Computed values

We ran r2SCAN+rVV10 on C20H18N4O4 (P-1) and found that its effective mass of electrons is 1.70 m0.